Calculated properties

Calculations on AlMe3 adsorbed on hydroxylated monoclinic HfO2(001), with 7.6 bridging OH per nm² (non-dissociative adsorption, θ = 0.95 nm⁻²) with RPA+rSE@PBEsol//r2SCAN+rVV10 (remark: not checked against measurements; counts from the monomer, though the vapour can be largely dimers) yield an adsorption energy E_ads (negative = exothermic) of -1.72 eV.

With RPBE//rev-vdW-DF2, we obtain for cyclo[CH2CH2CH2CHCH] adsorbed on Si-terminated ZrSi2(021) (axes c < a < b) (remark: the same calculation in rev-vdW-DF2 missed its lab check) an E_ads (negative if bound) of -0.27 eV and an E_form using CH₄ gas and H₂ gas as references of 5.10 eV.

Calculations on Hf(OMe)4 adsorbed on Si(100)-(2×1), with one H on each dimer atom (non-dissociative adsorption, θ = 0.85 nm⁻²) with HSE06-D3//r2SCAN+rVV10 (remark: not checked against measurements; counts from the monomer, though the vapour can be largely dimers) yield an adsorption energy E_ads (negative = exothermic) of -0.59 eV.

With r2SCAN+rVV10, we obtain for SiMe4 adsorbed on bare Cu(111) (non-dissociative adsorption, θ = 1.14 nm⁻²) (remark: this method missed its lab check) an adsorption energy E_ads (negative = exothermic) of -0.47 eV.

With HSE06-D3//r2SCAN+rVV10, we obtain for adsorption structure of O₂ on bare, non-hydroxylated α-Al₂O₃(0001) (non-dissociative adsorption, θ = 0.73 nm⁻²) (remark: not checked against measurements) an adsorption energy E_ads (negative = exothermic) of -0.23 eV.

Calculations on adsorbed TiCl₄ on clean TaC(100) (non-dissociative adsorption, θ = 0.78 nm⁻²) with r2SCAN+rVV10 (remark: this method missed its lab check) yield an adsorption energy E_ads (negative = exothermic) of -4.72 eV.

Calculations on H₂O₂ on hydroxylated monoclinic ZrO₂(1̄11) with 4.5 bridging OH per nm² (non-dissociative adsorption, θ = 0.75 nm⁻²) with rev-vdW-DF2//r2SCAN+rVV10 (remark: not checked against measurements; at best metastable, as a reacted form is lower in r2SCAN+rVV10; a bond of the surface opens) yield an adsorption energy E_ads (negative = exothermic) of -1.28 eV.

With rev-vdW-DF2, we obtain for Ru(tmm)(CO)3 adsorbed on Ru(0001) precovered with 10.1 O per nm² (1.59 nm² cell, tmm: trimethylenemethane) (remark: this method missed its lab check on clean surfaces) an E_ads (negative if bound) of -1.45 eV.